First-principles data

bare Mo(110) surface, H2 adsorbed on a full inhibitor layer of methoxytrimethylsilane (bound by SiMe3(OMe) → SiC4H11O* + ½ H2; 2.6 per nm²), supercell area of 1.54 nm²
functional: r²SCAN+rVV10
remark: this method missed its lab check on layers' densities and losses; the adsorbed molecule has a nearly broken bond
molecular adsorption energy (negative if bound): -0.50 eV

bare W(110) surface, MoCl5 adsorbed on a full inhibitor layer of trimethoxy(propyl)silane (bound by Si(nPr)(OMe)3 → SiC5H13O2* + CH2O* + ½ H2; 2.0 per nm²), less one molecule per cell,, supercell area of 1.48 nm²
functional: optB88-vdW//r²SCAN+rVV10
remark: not checked against measurements; its electronic state is in doubt; the reference layer relaxed to a lower form
molecular adsorption energy (negative if bound): -6.22 eV

amorphous Al2O3 with 7.2 OH per 100 Å² of surface, MoCl5 adsorbed on a full inhibitor layer of (dimethylamino)trimethylsilane (bound by SiMe3(NMe2) + H* → SiC3H9* + C2H7N; 2.7 per nm²), supercell area of 1.11 nm²
functional: optB88-vdW//r²SCAN+rVV10
remark: not checked against measurements; one patch of a glass that a learned potential made; the slab has a lower form
molecular adsorption energy (negative if bound): -0.88 eV

bare (100) face of TiN, bis(cyclopentadienyl)ruthenium adsorbed on a full inhibitor layer of butanal (bound by butanal → C4H7O* + ½ H2; 5.6 per nm²), less one molecule per cell,, supercell area of 1.78 nm²
functional: r²SCAN+rVV10
remark: not checked against measurements
molecular adsorption energy (negative if bound): -0.65 eV

amorphous Si3N4, surface groups: 4.3 NH2/nm² + 4.3 NH/nm², Mo(CO)6 adsorbed, supercell area of 1.16 nm²
functional: r²SCAN+rVV10
remark: not checked against measurements; one patch of a glass that a learned potential made; the slab has a lower form
molecular adsorption energy (negative if bound): -0.55 eV

bare Ru(0001) surface, RuO4 adsorbed on a full inhibitor layer of HCOOH (bound by HCOOH → CHO2* + ½ H2; 7.6 per nm²), less one molecule per cell,, supercell area of 1.57 nm²
functional: r²SCAN+rVV10
remark: not checked against measurements; the inhibitors move aside, over an unknown barrier
molecular adsorption energy (negative if bound): -2.61 eV

model SiOCH: methylated a-SiO2, 2.8 Si-CH3 nm⁻², 1.4 OH nm⁻², tricarbonyl(trimethylenemethane)ruthenium adsorbed on a full inhibitor layer of tris(dimethylamino)(methyl)silane (bound by SiMe(NMe2)3 + H* → SiC5H15N2* + C2H7N; 0.7 per nm²), supercell area of 1.45 nm²
functional: ωB97M-V//r²SCAN+rVV10
remark: not checked against measurements; one patch of a glass that a learned potential made; the slab may have a lower form
molecular adsorption energy (negative if bound): -0.59 eV

Cu2O(100) with 5.6 bridging OH per nm² (a model of copper's native oxide), tetrakis(dimethylamido)hafnium adsorbed on a full inhibitor layer of bis(dimethylamino)dimethylsilane (bound by SiMe2(NMe2)2 + H* → SiC4H12N* + C2H7N; 1.4 per nm²), less one molecule per cell,, 1.43 nm² cell
functional: rev-vdW-DF2//r²SCAN+rVV10
remark: not checked against measurements
molecular adsorption energy (negative if bound): -1.21 eV

bare Cu(111) surface, tricarbonyl(2,3-dimethylbutadiene)ruthenium adsorbed on a full inhibitor layer of 3-hexyne (bound by hexyne → C6H9* + ½ H2; 2.7 per nm²), less one molecule per cell,, supercell area of 1.48 nm²
functional: r²SCAN+rVV10
remark: not checked against measurements
molecular adsorption energy (negative if bound): -0.88 eV

clean C54-TiSi2(001), butylphosphonic acid adsorbed, supercell area of 1.57 nm²
functional: optB88-vdW//r²SCAN+rVV10
remark: not checked against measurements; the slab has a lower form
molecular adsorption energy (negative if bound): -2.42 eV

amorphous HfO2 with 6.7 OH per 100 Å² of surface, H2O adsorbed on a full inhibitor layer of bis(dimethylamino)dimethylsilane (bound by SiMe2(NMe2)2 + H* → SiC4H12N* + C2H7N; 1.7 per nm²), supercell area of 1.19 nm²
functional: optB88-vdW//r²SCAN+rVV10
remark: r2SCAN+rVV10 missed its lab check on layers' densities and losses; one patch of a glass that a learned potential made
molecular adsorption energy (negative if bound): -0.63 eV

Si0.5Ge0.5(100)-(2×1):H (1 H per dimer atom), methylsilane adsorbed, supercell area of 1.22 nm²
functional: ωB97M-V//r²SCAN+rVV10
remark: not checked against measurements; one random arrangement of the alloy
molecular adsorption energy (negative if bound): -0.34 eV

AlN(0001), with NH2 on three in four of the top Al atoms and NH3 on the rest, carrying the product of Ru(tmm)(CO)3 → Ru(tmm)(CO)2* + CO, H2 adsorbed, supercell area of 1.00 nm²
functional: optB88-vdW//r²SCAN+rVV10
remark: not checked against measurements; the polar slab has an unscreened field; the precursor's own reaction is doubtful
molecular adsorption energy (negative if bound): -0.12 eV

hydroxylated m-ZrO2(-111) with 4.5 × 10¹⁴ bridging OH/cm², (dimethylamino)trimethylsilane adsorbed, supercell area of 1.33 nm²
functional: HSE06-D3(BJ)//r²SCAN+rVV10
remark: not checked against measurements; includes a rearrangement of the surface
molecular adsorption energy (negative if bound): -1.32 eV

Si(100)-(2×1):H with one H per dimer atom, acetylacetone (enol) adsorbed, supercell area of 1.18 nm²
functional: r²SCAN+rVV10
remark: not checked against measurements
molecular adsorption energy (negative if bound): -0.38 eV

a-Si2N2O surface with 1.7 NH2 nm⁻², 3.4 OH nm⁻² and 3.4 NH nm⁻², tetrakis(dimethylamido)hafnium adsorbed, supercell area of 1.18 nm²
functional: ωB97M-V//r²SCAN+rVV10
remark: not checked against measurements; crowded by its periodic images; one patch of a glass that a learned potential made; the adsorbed molecule has a nearly broken bond; the slab has a lower form
molecular adsorption energy (negative if bound): -1.70 eV

amorphous Ta2O5 at a coverage of 4.7 OH/nm² after conversion of one O-H* site to O-Ru(EtCp)* by Ru(EtCp)₂ with release of EtCpH, H2 adsorbed, supercell area of 1.27 nm²
functional: ωB97M-V//r²SCAN+rVV10
remark: not checked against measurements; one patch of a glass that a learned potential made; the adsorbed molecule has a nearly broken bond; the slab has a lower form
molecular adsorption energy (negative if bound): -0.55 eV

amorphous MoO3 with 4.1 OH/nm² (model of the native oxide on Mo), MoOCl4 adsorbed, supercell area of 1.46 nm²
functional: r²SCAN+rVV10
remark: not checked against measurements; one patch of a glass that a learned potential made
molecular adsorption energy (negative if bound): -0.95 eV

W native oxide, modeled as a-WO3 with 4.1 OH/nm², H2O adsorbed on a full inhibitor layer of acetic acid (bound by AcOH + OH* → C2H3O2* + H2O; 3.4 per nm²), supercell area of 1.46 nm²
functional: optB88-vdW//r²SCAN+rVV10
remark: r2SCAN+rVV10 missed its lab check on layers' densities and losses; one patch of a glass that a learned potential made
molecular adsorption energy (negative if bound): -0.89 eV

(0001)-oriented 4H-SiC whose topmost Si atoms each carry one chemisorbed H, MoO2Cl2 adsorbed, supercell area of 0.98 nm²
functional: optB88-vdW//r²SCAN+rVV10
remark: not checked against measurements; on the hexagonally stacked one of this polytype's two terraces
molecular adsorption energy (negative if bound): -0.39 eV